First-principles data

| formula | space group | case | functional | remark | result |
|---|---|---|---|---|---|
| 2,3-dimethyl-1,3-butadiene adsorbed on bare Cu(111) | - | molecular adsorption, coverage 1.14 nm⁻² | r2SCAN+rVV10 | - | q_ads (Bader, net) -0.33 e; work function shift upon adsorption -1.22 eV |
| [PdCl2(H2O)2] in aqueous solution | - | four-coordinate square planar, total spin 0 | B3LYP-D4/C-PCM with no outer waters | - | harmonic wavenumber of the highest-frequency mode 3781 cm-1 |
| aqueous conversion of [TeO(OH)2(H2O)] (seesaw, singlet) to [TeO(OH)2] (trigonal pyramidal, singlet) | - | reaction balanced with liquid water | r2SCAN-D4/SMD//B3LYP-D4 with no outer waters | not checked against measurements | ΔG° at 25 °C -5.8 kJ/mol |
| gas-phase ion-pair dissociation e⁻ + TaO2Br → TaOBr⁺ + O⁻ + e⁻ | - | - | ωB97M-V//ωB97X-D3(BJ) | not checked against measurements | thermochemical onset at 0 K 13.30 eV |
| an O vacancy holding one H in amorphous In-Ga-Zn oxide (In:Ga:Zn = 1:3:2) | - | mean over sites | DFT-r2SCAN | a learned potential made the glass; not checked against measurements | lowest activation energy for one-step transfer of H from metal to oxygen forming OH, charge +1 1.22 eV; lowest barrier for a single H hop between metal atoms, charge state +1 1.68 eV |
| low-density a-InGaZnO4 (ρ = 5.24 g/cm³) | - | O atom (bonded to 1 In, 1 Ga and 1 Zn; 2.96 Å from the defect) at interstitial H (charge -1; as H on metal; nearest metals Zn at 1.6 Å, Zn at 1.7 Å, In at 3.3 Å, Zn at 3.4 Å and Zn at 3.4 Å) | LAK on r2SCAN geometries | such values missed their lab check; a learned potential made the glass; usually not the lowest form at this charge | C_Q(¹⁷O) 4.47 MHz |
| Pca2₁ Hf0.5Zr0.5O2:N (9.38% anion-site substitution, 4.69% of O sites vacant for charge compensation) | - | zero stress, single Hf16Zr16O55N6 SQS, single domain, axis 1 ∥ long axis, axis 3 ∥ P (fluorite reference) | DFT (LDA) | not checked against measurements; the polar phase is strongly distorted; a more distorted form of the stress-free polar phase is lower | piezoelectric stress coefficient e33 -0.69 C m⁻²; piezoelectric stress coefficient e31 0.59 C m⁻²; piezoelectric stress coefficient e32 -0.83 C m⁻²; piezoelectric stress coefficient e15 0.17 C m⁻²; piezoelectric stress coefficient e24 0.75 C m⁻² |
| dissociative electron capture by gaseous CHClBr2 to give CHBr2⁻ and atomic chlorine | - | - | CCSD(T)//ωB97X-D3(BJ) | not checked against measurements | thermochemical onset at 0 K 1.42 eV |
| unsupported (101) nanosheet comprising 8 cationic layers of orthorhombic Pca21-ZrO2 | - | polar along c, each face carrying 3 H2O per 37 Å² surface cell | r2SCAN+rVV10 | not checked against measurements; it may have no barrier to the lower form; only metastable | mean bond distance to the cation for 1-coordinate H2O on the negatively polarised face 2.35 Å; mean net charge from Bader analysis of H2O with 1 cation neighbour on the polarisation's negative face 0.00 e |
| bare GaAs(110) | - | N atom (in C2H6N; bonded to 2 C, and to Ga of the surface) of the adsorbed product of the step SiMe3(NMe2) → SiMe3* + NMe2*, coverage 0.74 per nm² | PBEsol ΔSCF on r2SCAN+rVV10 geometries | not checked against measurements; the product may have lower forms | ΔBE(N 1s) vs. N bonded to 2 C and 1 Si in Me3SiNMe2(g) -1.62 eV |
| amorphous Al2O3 surface bearing 7.2 OH groups per nm² | - | reaction [C2H3O2]* + MoOF4 → F* + [C2H3O2]MoOF3* at a full inhibitor layer of acetic acid (bound by AcOH + OH* → C2H3O2* + H2O; 5.4 per nm²), less one molecule per cell,, slab cell with a surface area of 1.11 nm² | HSE06-D3(BJ)//r2SCAN+rVV10 | not checked against measurements; an unconfirmed saddle; one patch of a glass that a learned potential made; the reference layer relaxed to a lower form; the slab has a lower form | transition-state energy relative to the separated reactants -0.19 eV; barrier height measured from the adsorbed state 0.85 eV |
| surface ring cyclo[CH(SiCl2)CHCHCHCH] on Si-terminated IrSi(011) (in the setting with b < a < c) | - | - | rev-vdW-DF2 | this method missed its lab check | energy of formation from HCl(g), SiH4(g), CH4(g) and H2(g) 1.27 eV |
| post-reaction complex for the gas-phase ligand metathesis WCl6 + Al(CH3)3 → W(CH3)Cl5 + Al(CH3)2Cl | - | singlet state | PW6B95-D3(BJ)//ωB97X-D3(BJ) | not checked against measurements | ΔH(298 K) relative to separated reactants -108.6 kJ/mol |
| the gas-phase reaction Zn(allyl)2 → Zn(allyl) + allyl | - | - | a collision-limit estimate on ωB97M-V//PBE0-D3(BJ) | not checked against measurements | log10 of an upper bound on the high-pressure rate constant in s⁻¹ at 200 °C -6.2; log10 of an upper bound on the high-pressure rate constant in s⁻¹ at 300 °C -1.7; log10 of an upper bound on the high-pressure rate constant in s⁻¹ at 400 °C 1.5 |
| amorphous Ga-Zn-O with Ga:Zn = 5:1 | - | Zn atom (bonded to 3 O and 1 H; to 4 O without the defect; 1.84 Å from the defect) at an O vacancy holding one H (charge +1; as H on metal; the missing O was bonded to 2 Ga and 2 Zn; nearest metals Ga at 1.9 Å, Zn at 2.0 Å, Zn at 2.3 Å, Ga at 2.4 Å and Ga at 3.2 Å) | LAK on r2SCAN geometries | such values missed their lab check; a learned potential made the glass | ⁶⁷Zn quadrupole coupling constant (C_Q) 38.7 MHz |
| rock salt GaN with Sc on 16.7% of the cation sites | - | stress-free, one quasi-random Ga40Sc8N48 cell | HSE06 on r2SCAN+rVV10 geometries | the same calculation in r2SCAN+rVV10 missed its lab check | relative energy (wurtzite phase = 0) 665.1 meV per formula unit |
| aqueous conversion of [Ti(C2O4)(OH)3(H2O)]⁻ (distorted octahedral, singlet, ligand bound by 2 carboxyl O) to [TiO(C2O4)(OH)(H2O)]⁻ (square pyramidal, singlet, ligand bound by 2 carboxyl O) | - | balanced by liquid water; ligand, in any protonation state: oxalate | PBE0-D3(BJ)/SMD//B3LYP-D4 with no outer waters | not checked against measurements | ΔG° at 25 °C 9.3 kJ/mol |
| gaseous Hf(NMe2)3(OH)⁺ | - | doublet, cation of: tris(dimethylamido)(hydroxo)hafnium | ωB97X-D3(BJ) | - | ZPVE 7.019 eV |
| oxygen vacancy near the a-HfO2/a-In2O3 interface | - | 1.6 Å into the amorphous In2O3 from interface 2, total charge 0, reaction: the O vacancy + H2 → 2 H on its cations | DFT-r2SCAN | one path at one site in one model; may include a change elsewhere in the stack; not checked against measurements | E_TS − E_FS 0.80 eV |
| O-site vacancy in 1:5 In:Zn amorphous oxide (cation atomic ratio) | - | - | DFT-HSE06 | a learned potential made the glass; not checked against measurements; the RPA puts such levels lower in energy; some of its traps are shallow in r2SCAN, and may ionise in a larger cell | transition energy E(+2/0), standard deviation over sites 0.34 eV; standard deviation over sites of the transition level ε(+2/0), including any exothermic hop at each charge 0.31 eV; standard deviation among sites of the +2/0 charge transition level, both charge states confined to one site 0.30 eV |
| tetragonal (P42/nmc) HfO2 with Zr on 25% of the cation sites, with the dopants filling adjacent cation planes in turn, normal to the polar phase's b axis | - | stress-free, Hf24Zr8O64 cell | r2SCAN+rVV10 | not checked against measurements | mean high-frequency relative permittivity 4.85 |
| Ru(Me-amd)2(CO)2 adsorbed on Ru(0001) | - | Me-amd: N,N'-dimethylacetamidinate | detailed balance with unit sticking on optB88-vdW//rev-vdW-DF2 | the same calculation in rev-vdW-DF2 missed its lab check on binding energies | log10 of the thermal desorption rate constant k_des in s⁻¹ at 200 °C -13.4; log10 of the thermal desorption rate constant k_des in s⁻¹ at 300 °C -7.0; log10 of the thermal desorption rate constant k_des in s⁻¹ at 400 °C -2.4 |
| alpha-quartz SiO2 | P3221 | Re on Si's site, charge -1, spin 2, about C2 symmetry, nucleus: O with 1 Si at 1.57 Å and 1 Re at 1.95 Å, 1.95 Å from the atom with the most spin, mean of 2 alike | DFT-HSE06 | the ground state is unsure | ¹⁷O Fermi contact term -4.49 MHz; anisotropic ¹⁷O hyperfine coupling constant b (A∥ = a + 2b) 2.38 MHz; C_Q(¹⁷O) -3.98 MHz; electric field gradient asymmetry parameter 0.16; N↑ − N↓ in the atom's Voronoi cell 0.175 electrons; s-orbital spin population in the atom's PAW sphere 0.002 electrons |
| Si2N2O in non-crystalline form | - | reaction Si-N + H2O → Si-OH + H-N of one molecule with one Si-N bond, typical-bond average, N = 3 | r2SCAN on r2SCAN+rVV10 geometries | barely checked against measurements; a learned potential made the glass; probably about 0.2 eV too low, to judge by coupled cluster on molecules; at some sites the attacked bond doesn't fully break | saddle-point energy (isolated molecule + pristine glass taken as zero) 2.55 eV |
| Ti(N(CH3)2)2Cl2* + AlCl2* → Ti(N(CH3)2)2Cl* + AlCl3* on the Al-terminated γ-TiAl(110) surface | - | - | rev-vdW-DF2 | this method puts whole depositions too far uphill | ΔE_rxn (species adsorbed separately) 0.10 eV |
| lone molybdenum atom on a free-standing one-layer 1T-PtSe2 membrane with two Se vacancies, one in each face and as near each other as possible | - | - | r2SCAN+rVV10 | this method missed its lab check; may not be converged | energy at the penetration transition state, referenced to the free atom -3.79 eV; transition-state energy for passing through the sheet, relative to bulk Mo 2.20 eV; transition-state energy for passing through the sheet, relative to an adatom on the pristine sheet -2.18 eV |
| cubic In2O3 | - | Be_In, Be displaced from the C2 In site on relaxation, q = -1, without phonon-carrier scattering | HSE06 (partly with r2SCAN force constants) + T-matrix and Boltzmann transport | the same calculation in r2SCAN missed its lab check on dopants that give free carriers; the defect's scattering is probably a little low | lattice heat conductivity for 1 × 10¹⁷ defects per cubic centimetre at room temperature 12.8 W/m-K; k_L (300 K, defect conc. 1e18 cm⁻³) 12.7 W/m-K; κ_ph (T = 300 K, n_def = 1 × 10¹⁹ cm⁻³) 12.5 W/m-K; lattice thermal conductivity at room temperature for a defect concentration of 1 × 10²⁰ cm⁻³ 10.9 W/m-K; lattice thermal conductivity (LTC) with 1 × 10^21 defects/cm^3 at room temperature 6.64 W/m-K |
| CH2F⁻ formation from CHF2CF2CH2F by gas-phase DEA with loss of neutral CHF2CF2 | - | parent molecule: 1,1,2,2,3-pentafluoropropane | ωB97M-V//ωB97X-D3(BJ) | not checked against measurements | thermochemical onset at 0 K 3.84 eV |
| the gas-phase reaction Ru(CO)5 → Ru(CO)4 + CO | - | - | a collision-limit estimate on CCSD(T)//PBE0-D3(BJ) | not checked against measurements | log10 of an upper bound on the high-pressure rate constant in s⁻¹ at 200 °C 4.7; log10 of an upper bound on the high-pressure rate constant in s⁻¹ at 300 °C 7.1; log10 of an upper bound on the high-pressure rate constant in s⁻¹ at 400 °C 8.8 |
| ZrSiO4 | I41/amd | F on O's site, with the pure elements as reservoirs | DFT-HSE06 | not checked against measurements | defect formation energy with E_F halfway between the VBM and CBM -0.07 eV; energetically most favorable charge state, Fermi level halfway between VBM and CBM 1 e; formation energy at the VBM for charge state +1 -3.29 eV; formation energy at the VBM for charge state -1 7.57 eV |
| wurtzite ZnO | P63mc | interstitial As | r2SCAN with HSE06 band edges | a lower state may be missing; an unsure finite-size correction; the host's gap may be too narrow | ε(3+/+) − E_v 1.80 eV; E_c − ε(3+/+) 0.75 eV |
| amorphous Ga-Zn-O with Ga:Zn = 1:2 | - | H atom (neighbours Zn at 1.69 Å (which has 3 O), Zn at 1.72 Å (4 O); nearest O at 2.54 and 2.59 Å) at interstitial H (charge -1; as H on metal; nearest metals Zn at 1.7 Å, Zn at 1.7 Å, Zn at 2.6 Å, Ga at 2.6 Å and Zn at 3.4 Å) | LAK on r2SCAN geometries | such values missed their lab check, which had only other elements; a learned potential made the glass; usually not the lowest form at this charge | ²H quadrupole coupling constant C_Q -0.042 MHz; quadrupolar asymmetry parameter η_Q 0.63 |